Simulation summary

amorphous 2:1:1 indium-gallium-zinc oxide, In atom (bonded to 5 O at 2.03 to 2.22 Å), pristine structure from quench run 3
functional: HSE06 on r2SCAN geometries
remark: such values missed their lab check, which had only other elements; a learned potential made the glass
¹¹⁵In NMR quadrupolar coupling parameter C_Q: 251 MHz

amorphous In-Ga-Zn oxide (In:Ga:Zn = 10:1:1), In atom (bonded to 7 O; 3.99 Å from the defect) at interstitial H (charge +1; as a hydroxyl; nearest metals Zn at 2.2 Å, In at 2.6 Å, In at 2.7 Å, In at 2.8 Å and In at 2.9 Å)
functional: HSE06 on r2SCAN geometries
remark: such values missed their lab check, which had only other elements; a learned potential made the glass
¹¹⁵In NMR quadrupolar coupling parameter C_Q: -121 MHz

amorphous 1:2:1 indium-gallium-zinc oxide, In atom (bonded to 4 O and 1 H; to 5 O without the defect; 1.93 Å from the defect) at an O vacancy holding one H (charge +1; as H on metal; the missing O was bonded to 1 In, 1 Ga and 1 Zn; nearest metals Ga at 1.8 Å, In at 2.1 Å, Zn at 2.5 Å, Ga at 2.8 Å and Zn at 3.4 Å)
functional: HSE06 on r2SCAN geometries
remark: such values missed their lab check, which had only other elements; a learned potential made the glass
¹¹⁵In NMR quadrupolar coupling parameter C_Q: 43 MHz

InGaZnO4 in the amorphous phase, In atom (bonded to 5 O; 2.73 Å from the defect) at interstitial H (charge -1; as H on metal; nearest metals Zn at 1.6 Å, Zn at 1.8 Å, In at 2.7 Å, In at 2.7 Å and Zn at 3.2 Å)
functional: HSE06 on r2SCAN geometries
remark: such values missed their lab check, which had only other elements; a learned potential made the glass; usually not the lowest form at this charge; includes a lasting rearrangement of the glass
¹¹⁵In NMR quadrupolar coupling parameter C_Q: 275 MHz